Crystal & Space group & lab value & Method & Density [g/cm³] & Mean distance to the nearest neighbour [Å] & Lattice constant a [Å] & Lattice constant b [Å] & Lattice constant c [Å] & Shortest distance from Ca to another atom [Å] \\
\hline
calcium peroxide & Cmcm, No. 63 & CaO2 (I4/mmm): density = 3.23 g/cm³ & r²SCAN & 2.837 & 1.799 & 4.463 & 8.268 & 4.572 & 2.375 \\